GdNi2B2 [I4/mmm, tetragonal]
functional: r2SCAN
heat of formation: -0.44 eV atom⁻¹

Sr2MgTeO6 [C2/m, monoclinic]
functional: r2SCAN
heat of formation: -2.55 eV atom⁻¹

LiCdF3 [R3c, rhombohedral]
functional: r2SCAN+D4
theoretical energy band gap: 4.50 eV

K2NaCoCl6 [C2/m, monoclinic]
functional: r2SCAN+rVV10
V/N: 23.4 Å³ per atom